First-principles data

Compound & Symmetry & Functional & Energy of mixing from GaSb and GaP in the F-43m structure [meV/atom] \\
\hline
Ga4SbP3 & P-43m & r2SCAN+D4 & 66.44 \\